{"compound": "oxygen on a monolayer of Ti on Ir(111) at +4% strain", "method": "the mean of r²SCAN and BEEF-vdW", "adsorption energy ΔE_O at θ = 1/4 ML [eV]": -6.60, "work function at 1/4 ML relative to the clean surface [eV]": 0.20, "ΔE for exchanging the top two layers in the presence of oxygen [eV atom⁻¹]": 1.1}
{"compound": "Σ17(410) grain boundary in Cu with C in hole 2 and its roomy atom taken out", "method": "PET-MAD (a learned potential)", "E_seg per defect [eV]": -0.346, "grain-boundary energy γGB [J/m²]": 1.26, "GB excess volume [Å]": 0.696}
{"compound": "Al for Si in plane 3 (site 1, with 4 Si as neighbours) at a contact of amorphous Ti0.33Si0.67 on Si, sample 2", "method": "r2SCAN meta-GGA", "dopant-induced volume change ΔV [Å^3]": -1.05, "residual energy (dopant removed) [eV]": -4e-05, "size of the volume change retained after the dopant is taken out [Å^3]": 0.52}
{"compound": "Ga for Ge in the film (site 6, with 3 Ti, 1 Ge and 2 Si as neighbours) at a contact of amorphous Ti0.33(Si,Ge)0.67 on Si0.5Ge0.5, sample 3", "method": "r²SCAN (VASP, relaxed)", "segregation energy E_seg from the bulk [eV]": -0.583, "change in electron Schottky barrier height [eV]": 0.0468, "dopant-induced volume change ΔV [Å^3]": -0.616}
{"compound": "carbon diffusing along Si³⁺–O–Si⁴⁺ bridge 13 (bond angle 142°) in SiO2/Si(110) interface model A strained by -0.1%", "method": "r²SCAN (VASP, relaxed, test path: True)", "ΔEf referenced to the same atom in the Si crystal [eV]": 4.30, "hopping barrier [eV]": 0.639}
{"compound": "Se replacing Si in atomic layer 3 of the interface between amorphous Ti0.50(Si,Ge)0.50 and Si0.5Ge0.5 (site 3, coordinated to 1 Ge and 3 Si, wide sample 3)", "method": "HSE06 with spin–orbit coupling", "segregation energy E_seg from the bulk [eV]": -1.44, "change in electron Schottky barrier height [eV]": -0.303}
{"compound": "Si diffusion step in model E of non-crystalline SiO2 subjected to +1.5% strain (O-Si⁴⁺-O route around site 32, Si-O-Si bridges at 120° and 133°)", "method": "HSE06 hybrid DFT", "net energy change on hopping [eV]": 0.403, "hopping barrier [eV]": 2.02}
{"compound": "the reaction of HF and CH3OH with H3Si-OSiH3", "method": "MP2 (Psi4)", "reaction barrier [eV]": 0.096, "energy of reaction [eV]": -0.134}